First-principles data

- hexagonal ZrBe5 (P6/mmm): r2SCAN density of states within about 0.2 eV of the Fermi level 0.260 states/eV per atom, Drude plasma energy (mean over directions) 3.576 eV, Drude plasma energy (in the basal plane) 3.528 eV, Drude plasma energy (along c) 3.672 eV, resistivity times mean free path, ρλ (mean over directions) 19.32 10⁻¹⁶ Ω m², resistivity times mean free path, ρλ (in the basal plane) 19.19 10⁻¹⁶ Ω m²
- SrLaAg2Sn2 (P-3m1): r2SCAN calculated band gap 0.00 eV
- Ti2Mo2Se5Te3 (P3m1), +1% biaxial strain in the (0001) plane: vdW-DF-cx density of states within about 0.4 eV of the Fermi level 0.386 states/eV per atom, energy relative to the unstrained cell 1.719 meV/atom, mean in-plane stress, positive in tension 1.437 GPa
- orthorhombic Ge2SiN4 (Imma), -2.25% biaxial strain in the (001) plane: PBE0 calculated band gap 4.32 eV
- tetragonal Zn4BeS5 (I-4m2), +1.2% biaxial strain in the (001) plane: HISS lowest optical phonon at the zone centre (negative if imaginary) 76.48 cm⁻¹
- Au2In2PbSb (R3m): SevenNet-l3i5 (machine-learned potential) volume 27.0 Å³/atom
- orthorhombic RhZrSi (Pnma): LDA volume 15.4 Å³/atom
- orthorhombic IrCrTe (Cmcm): rVV10 volume 20.8 Å³/atom
- tetragonal YSi2: PET-OMat-S (machine-learned potential) lowest optical phonon at the zone centre (negative if imaginary) 95.56 cm⁻¹
- Cd5STe4 (I-4), +1.12% shear strain between [001] and [110]: r2SCAN (remark: without LO-TO splitting) highest zone-center phonon 252 cm-1
- MgY2ZrN4 (I-42m): MACE-MPA-0 (machine-learned potential) formation energy -1.36 eV/atom
- orthorhombic Co2LuGdSi2 (Imma): HSE06 volume 17.0 Å³/atom
- WHfSi2 (Imm2): HSE06 formation energy -0.20 eV/atom
- trigonal Pb4Mg2Se5Te (P3m1): r2SCAN formation energy -0.74 eV/atom
- tetragonal AuRb5I4 (I4/mmm): r2SCAN+D3(BJ) (remark: without LO-TO splitting) highest zone-center phonon 96 cm-1
- tetragonal VYO4 (I41/amd): HSE06+BSE binding energy of the lowest direct exciton 1.081 eV, energy of the lowest bright exciton 3.916 eV, refractive index at 589 nm with excitons 2.119 [measured: refractive index 2.1 (tetragonal, single crystal, average index)]
- Ga3AlSb4 (Amm2), +2.4% uniaxial strain along [001]: PBEsol energy relative to the unstrained cell 3.001 meV/atom, uniaxial stress, positive in tension 1.422 GPa
- tetragonal RbCsGeBr3Cl (I4mm): PBEsol bulk modulus 18 GPa
- trigonal ZnLiNaSe2 (P3m1): HSE06 calculated band gap 2.25 eV
- tetragonal NiPt2Co (P4/mmm): LDA volume 12.6 Å³/atom
- tetragonal Ru2GeZn (P4/mmm): PBEsol resistivity times mean free path, ρλ (mean over directions) 6.113 10⁻¹⁶ Ω m², resistivity times mean free path, ρλ (in the basal plane) 6.138 10⁻¹⁶ Ω m², resistivity times mean free path, ρλ (along c) 6.062 10⁻¹⁶ Ω m², Poisson's ratio (Hill average) 0.309, longitudinal speed of sound in a polycrystal 5.719 km/s, transverse speed of sound in a polycrystal 3.009 km/s
- rhombohedral InB3Sb2As2 (R3m): HSE06 calculated band gap 0.00 eV
- LiNiBr4 (I-4): PBEsol lattice constant a 5.785 Å, lattice constant c 10.25 Å, density 3.730 g/cm³, mean distance to the nearest neighbour 2.324 Å
- Tl2CaF4 (I4/mmm): PBEsol formation energy -2.59 eV/atom
- tetragonal InScSr (P4/nmm): LDA volume 29.7 Å³/atom
- Na2Cu2SeTe (P-6m2): HSE06 formation energy -0.70 eV/atom
- chalcopyrite InGaP2 (I-42d): PET-OMAD-S (machine-learned potential) volume 22.6 Å³/atom
- hexagonal Zn2Cs2AsSb (P-6m2): r2SCAN formation energy -0.51 eV/atom
- scheelite NbYO4: HSE06 calculated band gap 5.57 eV [measured: NbYO4 (C2/c): band gap 4.1 eV]
- monoclinic Al2Ag2SeS3 (C2): PBEsol volume 21.5 Å³/atom
- cubic TiMg6O8 (Fm-3m), -0.75% uniaxial strain along [001]: r2SCAN+rVV10 energy relative to the unstrained cell 0.456 meV/atom, uniaxial stress, positive in tension -1.772 GPa
- ScZnAlO4 (R3m): mBJ calculated band gap 4.84 eV